Computed values

Crystal	System	Method	Remark	Result
Co(0001) with adsorbed CoCl2	-	detailed balance with unit sticking on optB88-vdW//rev-vdW-DF2	the same calculation in rev-vdW-DF2 missed its lab check on binding energies	lg(k_des/s⁻¹) at T = 200 °C -17.5; lg(k_des/s⁻¹) at T = 300 °C -11.6; lg(k_des/s⁻¹) at T = 400 °C -7.4
glassy TiO2	one He atom	PBE0-D3(BJ) on r2SCAN+rVV10 geometries	not checked against measurements; a learned potential made the glass; in some cells what the saddle joins is unconfirmed, or the barrier is only a lower bound for its path	5-cell median of the bottleneck energy on the easiest permeation path through the glass, relative to the permeant in vacuum 1.28 eV; median diffusion barrier over 5 cells (highest point on the lowest-barrier path through the glass, relative to the lowest-energy site) 1.15 eV
amorphous In-Ga-Zn oxide (In:Ga:Zn = 4:1:1)	O atom (of a hydroxyl; neighbours In at 2.20 Å (which has 6 O), Zn at 2.23 Å (4 O), In at 2.33 Å (6 O); H at 0.974 Å; 0.97 Å from the defect) at interstitial H (charge +1; as a hydroxyl; nearest metals In at 2.6 Å, Zn at 2.6 Å, In at 2.7 Å, In at 2.8 Å and Ga at 3.2 Å)	DFT-r2SCAN	not checked against measurements; a learned potential made the glass; without the cell's charged background, about 0.2 eV higher per unit of positive charge; with the core hole its sign may differ	initial-state O 1s core-level binding energy shift relative to the O average in the defect-free film 1.44 eV; initial-state chemical shift of the O 1s XPS binding energy from the same atom's defect-free value 1.56 eV
O interstitial near the amorphous Al2O3/bixbyite In2O3(001) interface	1.9 Å into the amorphous Al2O3 from interface 2, bonded to 2 Al + 1 In at charge +2, bonded to 4 Al at charge -2, Fermi level at the VBM of bixbyite In2O3, against O2 molecules	HISS	one site in one model; the defect moves or rebonds away from this site; its depth differs with its charge; a lower state of another sort isn't counted; not checked against measurements	E_form(q = +2) -1.21 eV
gaseous AlMe2(CH2SiMe3)	name: dimethyl(trimethylsilylmethyl)aluminium	ωB97X-D3(BJ)	-	shortest Al–C bond length (central atom to ligand) 1.945 Å; largest Al–C separation between centre and ligand 1.958 Å; C–Al–C valence angle 120 degrees
the reaction BHF2* → BF2* + H* on Mo(111)	-	rev-vdW-DF2	this method missed its lab check; no saddle was found on the path	top of the proposed energy profile, referenced to the adsorbed reactant 0.12 eV; E_max of the proposed path vs. gas-phase reactant -1.06 eV
anatase-phase TiO2 in which 4 In and 4 Sb replace Ti atoms in a cell of 8 formula units	energetically preferred among sampled configurations, mechanically free	DFT (LDA)	the same calculation in r2SCAN+rVV10 missed its lab check; these methods wrongly put other TiO2 phases below rutile	E_rel (rutile reference) 237.2 meV per formula unit
(100)-(2×1) Si0.5Ge0.5 with one F on each dimer atom	etch step F2(g) → F (on a further Ge and a further Ge) + F (on its neighbour Si), with the surface's Ge-Ge parted (the first reaction of F2 near the Ge-Si back bond of (*Si)2GeF2; once the site has reacted with 1 F2), reactant-state bonds at one Ge centre: r(Ge–F) = 1.72/1.77 Å, r(Ge–Si) = 2.39/2.40 Å, cell area = 1.22 nm²	r2SCAN+rVV10	one random arrangement of the alloy	zero-point energy correction to the pre-reaction adsorption energy 0.03 eV; ZPVE correction to ΔE_rxn (product relative to separated reactants) 0.04 eV